First-principles data

formula, case, method, remark, log10 of the forward rate constant in s⁻¹ (200 °C), log10 of the forward rate constant in s⁻¹ (300 °C), log10 of the forward rate constant in s⁻¹ (400 °C)
the reaction SiH2Cl2* → SiHCl2* + H* on Si-terminated NbSi2(10-12) precovered with 9.1 Cl per nm², 1.53 nm² cell, harmonic transition-state theory on r2SCAN+rVV10//rev-vdW-DF2, "the same calculation in rev-vdW-DF2 missed its lab check on clean surfaces' barriers; the surface itself rearranges; the layer rearranges into a lower form than its reference; an adsorbed state may be short-lived; it may split as it lands; the layer has a lower arrangement that the search missed; counts from the reactant's rearranged layer; the top may be too high, as its layer is in a higher form than the reactant's; the search may have missed a lower arrangement of the layer; may include a further rebuilding of the surface; the barrier may be far too high, as the top wasn't joined to the reactant; no saddle, as the path falls straight to the products", -5.8, -3.0, -1.0